Within rev-vdW-DF2//r2SCAN+rVV10, the reaction O-H* + MoO2Cl2 → O-MoO2Cl* + HCl at a full inhibitor layer of trimethoxy(phenyl)silane (bound by SiPh(OMe)3 + H* → SiC8H11O2* + CH4O; 2.1 per nm²) on a-SiO$_2$ slab with 4.1 surface OH per nm² (lateral cell area: 1.45 nm²) (remark: not checked against measurements; one patch of a glass that a learned potential made; the slab has a lower form) is found to have a transition-state energy referenced to the reactants at infinite separation of 0.06 eV, a surface reaction barrier starting from the adsorbed state of 0.46 eV, a reaction energy before product desorption, relative to the separated reactants of -0.20 eV and a reaction energy from the separated reactants to the separated products of 0.00 eV.